{"compound": "orthorhombic CsGeI₂Br", "space_group": "Pmmm, no. 47", "method": "DFT-PBE", "lowest optical phonon at the zone centre (negative if imaginary) [cm⁻¹]": -102.7}
{"compound": "hexagonal ScCr₂", "space_group": "P6₃/mmc, no. 194", "method": "DFT-PBEsol", "lowest optical phonon at the zone centre (negative if imaginary) [cm⁻¹]": 109.8}
{"compound": "trigonal SnO₂ (tin(IV) oxide)", "space_group": "P3₂21, no. 154", "system": "on the lattice of TiO2", "method": "MACE-MPA-0 (machine-learned potential)", "lowest optical phonon at the zone centre (negative if imaginary) [cm⁻¹]": 72.45}
{"compound": "trigonal GaAl₅N₃P₃", "space_group": "P3m1, no. 156", "method": "DFT-PBEsol", "lowest optical phonon at the zone centre (negative if imaginary) [cm⁻¹]": 59.30}
{"compound": "Ta3Al5", "space_group": "P4/mmm", "method": "DFT-PBE", "lowest optical phonon at the zone centre (negative if imaginary) [cm⁻¹]": 85.01}
{"compound": "orthorhombic Zr₂TaNbN₄", "space_group": "Pmm2, no. 25", "method": "SevenNet-0 (machine-learned potential)", "lowest optical phonon at the zone centre (negative if imaginary) [cm⁻¹]": 59.76}
{"compound": "hexagonal CoAl (cobalt monoaluminide)", "space_group": "P6̄m2, no. 187", "method": "PET-OMat-S (machine-learned potential)", "lowest optical phonon at the zone centre (negative if imaginary) [cm⁻¹]": 228.0}
{"compound": "MnSbO3", "space_group": "R3m", "method": "MACE-MPA-0 (machine-learned potential)", "lowest optical phonon at the zone centre (negative if imaginary) [cm⁻¹]": 160.1}